Calculated properties

Q: What does r2SCAN+rVV10 give for the (01-18) Ge3As2Se6 surface (R-3m) (top layer Se, then As, from the bulk band edges)?
A: The ionization potential is 4.62 eV.

Q: What does HSE06 give for the (001) surface of Cd2GeSiP4 (I-4) (ending in half a plane of CdGe over 2 P, from the bulk band edges)?
A: The ionization potential is 4.94 eV.

Task: estimate the HSE06 result for the (001) tetragonal sodium thiophosphate surface (P-421c) (top layer 2 S, then Na, from the bulk band edges).
Answer: ionization potential 6.30 eV

Task: estimate the HSE06 result for the (100) facet of Cs2ZnBr4 (cesium tetrabromozincate) (Pnma) (top layer Cs, then 2 Br, Br, Zn and Cs, from the bulk band edges).
Answer: ionization potential 7.08 eV

Q: What does r2SCAN give for the (010) surface of Mg2Nb2O7 (C2/m) (ending in MgO2 over Nb2O3, from the bulk band edges)?
A: The ionization potential is 7.41 eV.

Q: What does HSE06 give for the (0001) facet of Al2S3 (aluminum sulfide) (R-3c) (top layer Al, then 3 S, from the bulk band edges)?
A: The ionization potential is 7.72 eV.

Task: estimate the r2SCAN result for the (010) surface of BaTa2O6 (Pbam) (ending in half a plane of Ba over O, from the bulk band edges).
Answer: ionization potential 5.95 eV

Task: estimate the r2SCAN result for the (100) cubic copper nitride surface (top layer a half-occupied layer of Cu, then Cu2N, from the bulk band edges).
Answer: ionization potential 3.55 eV

Task: estimate the r2SCAN result for the (100) CaAg2GeS4 surface (I-42m) (top layer 2 S, then CaAg2Ge, from the bulk band edges).
Answer: ionization potential 5.00 eV

Task: estimate the HSE06 result for the (10-1) AgSc(SO4)2 surface (C2/m) (top layer 2 O, then 2 O and S, from the bulk band edges).
Answer: ionization potential 7.81 eV

Q: What does r2SCAN+rVV10 give for the (100) Ag2SnSe2S surface (Cmc21) (top layer Se, then Ag, from the bulk band edges)?
A: The ionization potential is 5.50 eV.

Q: What does HSE06 give for the (110) CuNbO3 surface (C2/m) (top layer O, then O and Cu, from the bulk band edges)?
A: The ionization potential is 6.59 eV.

Task: estimate the HSE06 result for the (10-1) surface of Y2GeO5 (C2/c) (ending in O over O and Y, from the bulk band edges).
Answer: ionization potential 8.11 eV

Q: What does r2SCAN+rVV10 give for the (0001) Ba5Sb3 surface (P63/mcm) (top layer a half-occupied layer of Ba, then Ba3Sb3, from the bulk band edges)?
A: The ionization potential is 2.05 eV.

Q: What does HSE06 give for the (0001) Ba2InRuO6 surface (P-3m1) (top layer a half-occupied layer of In, then 3 O, from the bulk band edges)?
A: The ionization potential is 5.47 eV.

Q: What does HSE06 give for the (001) facet of PbZrO3 (lead zirconate) (I4/mcm) (top layer ZrO2, then PbO, from the bulk band edges)?
A: The ionization potential is 5.29 eV.

Task: estimate the HSE06 result for the (10-1) double perovskite tricalcium tungstate surface (top layer O, then O, O and Ca, from the bulk band edges).
Answer: ionization potential 7.28 eV

Q: What does HSE06 give for the (101) surface of BaAl2O4 (P212121) (ending in O over 2 Al, from the bulk band edges)?
A: The ionization potential is 7.67 eV.

Q: What does HSE06 give for the (001) Sr2CuFeO3S surface (P4/nmm) (top layer a half-occupied layer of Cu, then S, from the bulk band edges)?
A: The ionization potential is 5.58 eV.

Task: estimate the HSE06 result for the (100) Rb2PuCl5 surface (Pnma) (top layer Cl, then Cl and 2 Rb, from the bulk band edges).
Answer: ionization potential 6.04 eV

Q: What does r2SCAN give for the (10-10) 2H-copper scandium oxide surface (top layer CuO2, then 2 Sc, from the bulk band edges)?
A: The ionization potential is 5.07 eV.

Task: estimate the r2SCAN result for the (001) surface of Na3AlH6 (P21/c) (ending in H over 2 Na, from the bulk band edges).
Answer: ionization potential 4.67 eV

Q: What does HSE06 give for the (110) Cu2HgSiTeS3 surface (Cm) (top layer a half-occupied layer of Hg, then S, from the bulk band edges)?
A: The ionization potential is 5.55 eV.

Task: estimate the r2SCAN+rVV10 result for the (100) ScAs3S6 surface (P21/m) (top layer As, then 2 S, from the bulk band edges).
Answer: ionization potential 5.17 eV

Task: estimate the HSE06 result for the (001) surface of Sr2Cu3O4Br2 (I4/mmm) (ending in half a plane of Br over Sr, from the bulk band edges).
Answer: ionization potential 6.44 eV

Q: What does r2SCAN give for the (130) BaBiO2Cl surface (Cmcm) (top layer BiO2Cl, then Ba, from the bulk band edges)?
A: The ionization potential is 5.13 eV.

Task: estimate the HSE06 result for the (110) CaInAlS4 surface (Cmcm) (top layer InAl, then S, from the bulk band edges).
Answer: ionization potential 6.88 eV

Q: What does r2SCAN give for the (010) facet of ZnSeO3 (zinc selenite) (Pbca) (top layer O, then Se, from the bulk band edges)?
A: The ionization potential is 6.70 eV.

Q: What does HSE06 give for the (010) CsP7 surface (Pbcm) (top layer P, then 2 P, from the bulk band edges)?
A: The ionization potential is 5.05 eV.

Task: estimate the HSE06 result for the (101) Cu2BeSiSe4 surface (I-42m) (top layer a half-occupied layer of Be, then Se, from the bulk band edges).
Answer: ionization potential 5.82 eV

Q: What does HSE06 give for the (100) C24H18CuN2O8 surface (P-1) (top layer H (out of C2H2), then O, C, 2 H (out of CH2), a half-occupied layer of C, C (out of CH2), O, C2H (out of C2H2) and C2O, from the bulk band edges)?
A: The ionization potential is 6.17 eV.

Task: estimate the HSE06 result for the (11-1) facet of AgZrO(AsO4) (C2/c) (top layer Ag, then O, from the bulk band edges).
Answer: ionization potential 7.99 eV